Relaxed structures from a DFT study of a Si vacancy near the interface of HfO2/SiO2 on Si(110)

They can include metastable forms and reference structures, such as a clean host or a free molecule. Learned potentials proposed many of the starting structures, and made any amorphous part.

A periodic cell (H8Hf68O260Si243), relaxed in HSE06:
579
Lattice="10.8885 11.549 0 -10.8885 11.549 0 -0.6497 0.8591 35.8661" pbc="T T T"
O 0.001 0.194 0.093
Si 2.361 5.802 0.221
Si 2.367 17.443 0.218
Si -2.84 5.921 0.327
Si -4.119 7.917 0.262
Si 1.147 7.863 0.336
Si 6.688 7.994 0.297
Si -8.273 9.849 0.343
Si 2.513 9.834 0.255
Si -2.965 10.006 0.326
Si -4.116 15.518 0.345
Si -2.879 17.584 0.294
Si 7.836 10.083 0.379
Si 6.75 15.478 0.416
Si 1.149 19.526 0.365
Si -4.359 11.907 0.52
Si 6.396 11.921 0.492
Si -2.775 13.598 0.506
Si -8.267 13.656 0.517
Si 2.555 13.71 0.472
Si 1.082 3.849 0.561
Si 1.23 11.772 0.553
Si 1.082 15.523 0.557
Si 8.048 13.532 0.652
Si -9.535 11.724 1.038
Si 3.905 5.937 2.093
Si 3.914 17.518 2.092
Si -5.517 7.852 2.18
Si 5.255 7.899 2.185
Si -6.897 9.74 2.245
Si 3.837 9.784 2.234
Si -1.534 5.775 2.306
Si -0.189 7.801 2.295
Si -1.549 9.798 2.259
Si 9.204 10.266 2.332
Si -5.493 15.642 2.27
Si 5.304 15.604 2.288
Si -1.563 17.677 2.284
Si -0.226 19.741 2.3
Si -5.672 11.743 2.397
Si -0.134 11.712 2.44
Si 5.12 11.743 2.404
Si -1.444 13.68 2.407
Si 3.885 13.72 2.385
Si -6.873 13.751 2.37
Si -0.226 15.691 2.45
Si -0.255 3.699 2.455
Si 9.342 13.13 2.518
Si -9.617 11.75 3.692
Si 2.547 5.935 4.096
Si 6.575 7.893 4.146
Si -8.299 9.823 4.133
Si 2.556 17.565 4.096
Si -2.875 5.934 4.218
Si -4.236 7.851 4.158
Si 1.165 7.85 4.209
Si -2.884 9.785 4.198
Si 2.52 9.772 4.201
Si 7.903 9.843 4.225
Si -4.222 11.724 4.233
Si -8.309 13.666 4.2
Si -2.896 13.67 4.246
Si -4.207 15.632 4.221
Si 6.631 15.591 4.217
Si -2.89 17.577 4.211
Si 1.175 19.499 4.18
Si 1.188 4 4.266
Si 1.217 11.725 4.303
Si 6.516 11.725 4.294
Si 7.908 13.606 4.289
Si 2.494 13.71 4.266
Si 1.181 15.66 4.299
Si -0.132 0.188 5.787
Si -1.53 2.079 6.134
Si -1.53 5.944 6.138
Si 3.884 5.948 6.07
Si -5.621 7.885 6.061
Si -0.169 7.862 6.147
Si 5.239 7.878 6.08
Si -6.96 9.823 6.086
Si -1.535 9.79 6.136
Si 3.876 9.786 6.134
Si -5.593 11.735 6.13
Si -6.954 13.652 6.116
Si -5.617 15.595 6.102
Si 5.253 15.597 6.12
Si 3.893 17.53 6.07
Si -1.535 17.556 6.129
Si -0.163 19.468 6.118
Si -1.538 21.389 6.079
Si -0.175 4.018 6.188
Si -0.189 11.732 6.158
Si 5.181 11.737 6.182
Si -1.528 13.679 6.17
Si 3.876 13.69 6.161
Si -0.185 15.627 6.212
Si -9.687 11.733 7.798
Si 2.558 5.943 8.046
Si -2.92 5.964 8.024
Si -4.297 7.878 8.001
Si 6.596 7.892 7.995
Si -8.317 9.828 8.01
Si -2.925 9.792 8.048
Si 7.968 9.819 8.012
Si 1.202 11.735 8.025
Si -8.327 13.654 8.018
Si -4.269 15.594 8.033
Si 6.625 15.577 8.032
Si -2.92 17.532 8.02
Si 2.56 17.515 8.044
Si 1.216 19.459 8.027
Si 1.197 4.022 8.107
Si 1.203 7.877 8.057
Si 2.542 9.802 8.07
Si -4.256 11.742 8.052
Si 6.599 11.743 8.051
Si 7.993 13.649 8.071
Si -2.9 13.676 8.091
Si 2.533 13.683 8.078
Si 1.184 15.607 8.134
Si -0.191 23.27 9.715
Si -1.495 5.977 9.886
Si -5.661 7.881 9.921
Si 5.235 7.882 9.924
Si -0.214 11.72 9.859
Si -1.495 17.546 9.883
Si -0.154 19.465 9.932
Si -1.548 21.369 9.922
Si -1.496 2.1 9.975
Si -0.178 4.052 10.038
Si 3.901 5.923 10.005
Si -0.162 7.897 9.958
Si -7 9.825 9.988
Si -1.553 9.802 9.96
Si 3.888 9.814 10.018
Si -5.633 11.744 9.954
Si 5.242 11.744 9.966
Si -7.017 13.668 9.979
Si -1.501 13.668 10.002
Si 3.871 13.679 10.012
Si -5.603 15.564 9.97
Si 5.293 15.564 9.978
Si 3.902 17.473 10.005
Si -0.184 15.622 10.061
Si -9.785 11.722 11.646
Si 1.104 11.723 11.74
Si -2.822 5.986 11.773
Si -4.204 7.87 11.751
Si 6.689 7.877 11.751
Si -4.241 11.759 11.835
Si 6.648 11.76 11.832
Si -8.535 13.704 11.809
Si 2.35 13.71 11.843
Si -4.056 15.562 11.77
Si 6.839 15.558 11.775
Si -2.824 17.54 11.77
Si 1.227 19.407 11.843
Si 1.223 7.852 11.862
Si -8.389 9.837 11.922
Si -2.875 9.815 11.917
Si 8.022 9.823 11.889
Si 8.092 13.592 11.941
Si 2.531 5.929 11.963
Si 2.496 9.83 11.952
Si -2.804 13.599 11.962
Si 2.533 17.481 11.964
Si 1.015 4.056 12.094
Si 1.014 15.614 12.112
Si -5.536 15.637 13.496
Si 5.361 15.636 13.507
Si -5.76 11.968 13.585
Si 5.137 11.97 13.588
Si -7.073 13.879 13.566
Si 3.823 13.882 13.587
Si -0.152 23.257 13.618
Si -5.519 7.999 13.651
Si 5.372 8.003 13.654
Si -6.817 9.906 13.705
Si 4.077 9.91 13.72
Si -0.155 11.704 13.685
Si -0.101 19.322 13.747
Si -1.629 5.981 13.775
Si 4.061 5.997 13.774
Si -0.101 7.771 13.766
Si -1.421 9.678 13.818
Si -1.629 17.534 13.772
Si 4.063 17.544 13.777
Si -1.416 21.233 13.787
Si -1.684 1.887 14.067
Si -0.465 3.978 14.117
Si -1.688 13.441 14.092
Si -0.465 15.534 14.13
O -9.684 11.874 14.597
O 1.203 11.858 14.66
H -5.042 12.206 14.838
H 5.856 12.208 14.84
H -2.617 6.184 14.871
O -4.554 8.345 14.935
O 6.337 8.341 14.939
H -2.614 17.751 14.869
O -7.617 14.326 15.092
O 3.288 14.324 15.116
O 0.801 7.791 15.173
O -5.273 15.488 15.163
O 5.626 15.499 15.175
O 0.793 19.337 15.16
O -2.159 20.896 15.227
O 3.501 5.467 15.264
O -2.159 9.327 15.258
O -7.065 9.658 15.329
O 3.837 9.691 15.347
O 3.505 17.016 15.268
O -2.653 13.018 15.388
O 8.247 13.006 15.367
O 0.21 4.216 15.632
O 0.218 15.774 15.64
Si -6.793 15.569 15.814
Si 4.106 15.576 15.828
Si -3.634 9.228 15.917
Si 7.265 9.231 15.909
O -4.047 10.791 16.108
O 6.845 10.79 16.113
Si -9.647 11.54 16.166
Si 1.235 11.524 16.227
O 0.413 21.708 16.3
O 0.411 10.142 16.365
Si 0.882 20.178 16.525
Si 0.899 8.611 16.55
Si -3.271 12.13 16.621
Si 7.624 12.134 16.61
O -8.201 11.341 16.845
Si -7.477 9.891 16.851
Si 3.424 9.891 16.872
O 2.682 11.332 16.905
O -10.366 12.694 16.976
O 0.506 12.686 17.015
Si -0.16 4.48 17.172
O 2.395 8.663 17.163
Si -0.145 16.044 17.18
O 2.369 20.228 17.159
O -1.518 5.356 17.346
O -3.724 8.488 17.335
O 7.192 8.484 17.325
O -6.85 15.455 17.404
O 4.047 15.469 17.418
O -1.5 16.924 17.353
O -4.344 12.969 17.523
O 6.552 12.979 17.51
O -2.098 11.649 17.631
O 8.798 11.659 17.623
O -0.101 19.616 17.65
O -0.066 8.021 17.673
O -0.475 3.141 18.012
O 1.023 5.241 17.974
O -0.467 14.71 18.025
O 1.044 16.806 17.973
O -6.407 9.907 18.065
O 4.501 9.9 18.08
Si 0.491 1.914 18.371
Si 0.483 13.476 18.396
O -3.847 5.889 18.643
O -3.84 17.44 18.639
Si -2.259 5.748 18.703
Si -2.252 17.303 18.708
O -8.949 13.859 18.991
O 1.936 13.867 19.006
O -1.913 7.325 19.148
Si -4.361 13.359 19.103
Si 6.523 13.364 19.092
Hf -4.034 7.942 19.17
Si -0.412 7.994 19.227
O -1.91 18.879 19.157
Hf -4.033 19.492 19.159
Si -0.418 19.568 19.21
O -3.582 14.729 19.339
O 7.305 14.731 19.336
Hf -7.231 15.262 19.325
Hf 3.653 15.269 19.336
Hf -1.756 11.134 19.485
Hf 9.123 11.147 19.48
O -0.089 1 19.614
Si 1.23 5.522 19.577
Si -6.668 9.497 19.633
Si 4.22 9.485 19.642
O -0.098 12.563 19.638
Si 1.245 17.107 19.574
O -6.112 7.924 19.668
O 4.78 7.915 19.669
O -5.868 13.609 19.746
O 5.017 13.613 19.738
O 2.815 5.549 19.796
O 7.714 9.637 19.85
O 2.83 17.124 19.806
O -3.163 9.63 19.865
O 0.596 18.557 19.943
O 0.575 6.964 19.973
O -0.509 9.433 19.962
O -3.605 12.176 19.963
O 7.271 12.176 19.952
O -0.52 20.998 19.958
O -1.9 4.991 20.088
O -8.151 9.808 20.133
O 2.734 9.8 20.134
O -1.901 16.543 20.093
O 0.561 4.354 20.466
O 0.568 15.952 20.47
O -5.874 16.342 20.495
O 5.012 16.338 20.509
Hf -3.899 4.559 20.727
O 5.232 10.15 20.707
O -5.643 10.162 20.685
Hf -3.898 16.109 20.726
O -4.191 6.728 21.012
O -4.186 18.277 21.011
Hf -9.28 13.022 21.064
Hf 1.62 13.007 21.07
O -7.887 14.5 21.116
O 3.007 14.496 21.124
Hf 4.505 6.653 21.425
Hf 4.49 18.204 21.418
O -1.846 11.291 21.526
O 9.031 11.301 21.524
Hf -3.97 10.772 21.582
Hf 6.914 10.768 21.575
O -7.72 12.039 21.787
O 3.185 12.031 21.793
Hf -0.793 4.663 21.922
Hf -0.79 16.23 21.928
O 3.103 7.972 22.028
O -10.173 11.206 21.99
O 0.731 11.199 21.989
Hf -6.297 13.657 21.972
Hf 4.599 13.651 21.973
O 3.091 19.527 22.032
O -1.342 7.461 22.105
Hf -8.405 10.006 22.14
Hf 2.5 9.998 22.147
O -4.499 14.622 22.067
O 6.395 14.614 22.065
O -1.336 19.002 22.1
Hf -0.889 9.442 22.232
Hf -0.9 20.99 22.221
O -2.81 5.037 22.52
O -2.811 16.589 22.531
O -3.103 9.219 22.582
O -5.227 12.012 22.623
O 5.676 12.011 22.635
O -3.106 20.758 22.553
O -1.439 2.882 22.702
O -1.427 14.446 22.703
O 1.017 2.155 22.83
O 3.411 5.582 22.795
Hf -3.153 7.133 22.809
O 1.027 13.702 22.825
O 3.4 17.141 22.797
Hf -3.148 18.683 22.813
O 0.958 8.786 22.945
O 0.945 20.342 22.943
O 0.526 5.557 22.975
O 0.524 17.114 22.996
O -5.283 7.405 23.1
O 5.614 7.403 23.108
Hf -0.742 12.435 23.245
Hf 10.141 12.43 23.252
Hf 1.791 6.979 23.451
Hf 1.781 18.542 23.459
O -7.128 14.441 23.718
O 3.767 14.445 23.716
O -7.1 10.033 23.753
O 3.808 10.024 23.765
Hf -3.303 14.466 23.753
Hf 7.58 14.461 23.763
O -1.096 10.497 23.893
O -2.643 12.546 23.887
O 8.25 12.541 23.925
O -1.122 22.031 23.89
O 5.981 16.242 24.45
O -4.904 16.245 24.465
Hf -6.869 16.389 24.534
Hf 4.015 16.39 24.526
Hf -6.011 8.501 24.617
Hf 4.892 8.494 24.63
O -4.606 10.131 24.641
O 6.309 10.123 24.649
Hf -5.918 11.686 24.576
Hf 5.002 11.681 24.591
Hf -8.981 13.844 24.744
Hf 1.929 13.84 24.741
O -2.553 6.723 24.754
O 3.346 7.115 24.832
O -4.825 13.424 24.812
O 6.063 13.431 24.825
O -2.55 18.327 24.771
O 3.327 18.673 24.844
O -10.692 12.692 25.026
O 0.222 12.692 25.012
O 2.098 4.274 25.278
O -7.756 12.335 25.266
O 3.164 12.33 25.273
O 2.093 15.824 25.266
O 0.7 6.793 25.361
Hf -2.604 10.526 25.424
Hf 8.298 10.553 25.447
O 0.676 18.364 25.384
O -2.931 3.533 25.655
O -2.93 15.08 25.651
Hf -3.747 5.457 26.011
O -5.028 7.098 25.997
O -1.201 9.184 25.996
Hf -3.722 17.007 26.021
O -5.018 18.636 26.013
Hf -1.08 7.312 26.121
Hf -1.084 18.929 26.15
O -1.127 20.821 26.064
O -1.957 12.005 26.47
O 8.888 12.044 26.522
O -6.396 9.238 26.582
O 4.517 9.233 26.607
O -5.648 11.811 26.637
O 3.898 16.964 26.649
O 3.901 5.414 26.662
O 5.294 11.811 26.659
Hf 1.76 5.675 26.815
Hf -4.439 13.904 26.751
Hf 6.476 13.896 26.774
Hf 1.759 17.223 26.802
O -9.289 13.601 26.905
O 1.623 13.602 26.892
O 7.378 9.832 27.098
O -3.525 9.868 27.099
Hf -10.985 12.083 27.091
Hf -0.07 12.067 27.057
O -6.467 14.114 27.23
O 4.438 14.105 27.24
O -2.301 6.127 27.332
O -2.288 17.7 27.334
O -9.153 10.842 27.392
O 1.755 10.832 27.39
Hf -7.637 12.356 27.424
Hf 3.272 12.355 27.426
O -4.643 15.832 27.418
O 6.24 15.832 27.41
Hf -6.451 7.347 27.451
Hf 4.466 7.337 27.471
O 0.155 4.672 27.589
O 2.455 7.541 27.606
O 0.155 16.244 27.593
O 2.427 19.093 27.628
Hf -5.19 10.216 27.905
Hf 5.727 10.2 27.929
O -0.112 7.408 27.981
O -0.146 19.008 28.025
Hf 1.131 9.031 28.283
Hf 1.115 20.614 28.315
Hf -6.477 15.745 28.438
Hf 4.418 15.747 28.433
O -0.416 1.779 28.52
O 2.472 4.561 28.487
O -0.473 10.447 28.506
O -4.009 13.138 28.49
O -0.408 13.318 28.475
O 2.474 16.101 28.469
O 6.888 13.251 28.57
O -0.44 22.082 28.612
Hf 1.055 3.055 28.728
Hf 1.048 14.607 28.711
O -5.593 8.525 28.927
Hf -1.126 5.658 28.987
O 5.342 8.505 28.955
O -6.593 11.444 29.023
O 4.308 11.445 29.027
Hf -1.108 17.25 29.001
O -5.978 17.619 29.045
O 4.909 17.632 29.022
O -8.245 13.382 29.287
O 2.636 13.383 29.28
O -2.775 11.299 29.727
O 8.065 11.318 29.714
O -2.63 16.206 29.748
O -2.607 4.571 29.757
Si -1.301 10.675 29.891
Si -1.361 22.229 29.949
Si -3.534 12.707 29.961
Si 7.33 12.726 30.018
O 1.766 8.925 30.082
O 0.203 15.903 30.149
O 1.766 20.558 30.116
O 0.208 4.348 30.156
O -6.194 14.847 30.335
O 4.694 14.862 30.331
O -1.665 20.734 30.359
O -1.529 9.238 30.506
O -1.18 6.759 30.624
Hf -5.525 7.26 30.622
Hf -6.757 12.693 30.606
Hf 4.106 12.697 30.605
O -2.538 13.774 30.622
Hf 5.366 7.229 30.655
O -1.148 18.308 30.677
O 8.351 13.712 30.771
O -3.659 7.657 30.94
O -0.369 11.567 30.855
O -4.831 12.467 30.886
O 6.026 12.468 30.925
Si -2.699 3.736 31.128
Si -2.709 15.315 31.083
O -3.662 19.115 31.059
O -0.552 23.029 31.097
Si -2.099 7.927 31.222
Si -2.102 19.47 31.233
O -6.874 8.425 31.407
O 4.006 8.401 31.413
Si 2.411 8.481 31.514
Si 2.425 20.088 31.535
O 0.443 2.316 31.658
Si 0.071 3.9 31.724
O 0.464 13.915 31.705
Si 0.062 15.489 31.729
Si -5.688 15.599 31.735
Si 5.201 15.624 31.724
O -6.045 17.145 31.72
O 4.866 17.176 31.697
O -4.091 15.456 31.897
O 6.796 15.472 31.913
O 1.8 18.654 31.948
O 1.828 7.037 31.956
O -1.473 4.105 32.144
O 3.308 11.78 32.146
O -1.493 15.655 32.122
O -7.505 11.793 32.185
Si -0.178 12.485 32.152
Si -11.042 12.484 32.284
O 1.14 4.644 32.674
O 1.984 9.525 32.654
O -8.834 9.565 32.717
O 1.101 16.274 32.681
O -1.987 8.219 32.807
O -6.457 14.661 32.837
O 4.404 14.709 32.824
O -1.901 19.923 32.772
O -1.587 12.655 32.923
O 0.886 11.811 33.142
Si 1.31 6.174 33.206
Si 2.292 11.026 33.153
Si -8.512 11.063 33.218
O -9.905 11.861 33.22
Si 1.281 17.806 33.208
O 9.537 12.792 33.305
O -0.165 6.593 33.669
O -0.19 18.221 33.694
Si -1.323 7.6 34.114
Si -1.306 19.289 34.108
Si 4.325 14.64 34.449
O 2.261 6.354 34.524
Si -1.925 12.696 34.494
Si -6.533 14.584 34.466
O 2.251 18.032 34.508
O 2.741 10.896 34.717
O -8.085 10.973 34.792
Si 9.071 12.687 34.833
O -2.427 6.762 34.942
H -5.668 8.707 34.937
H 5.175 8.878 34.944
O -2.7 11.322 34.887
O -2.744 14.037 34.908
O 2.787 14.703 34.941
O -2.465 18.507 34.912
O -0.663 8.773 35.015
O 8.168 11.34 34.969
O -5.811 13.229 34.997
O 4.939 13.234 34.976
O -8.078 14.515 34.95
O -5.806 15.947 34.986
O 5.158 15.931 34.979
O -0.612 20.445 35.002
O 8.25 14.052 35.131
H -0.45 4.525 35.243
O -0.518 12.808 35.236
H -0.511 16.221 35.283
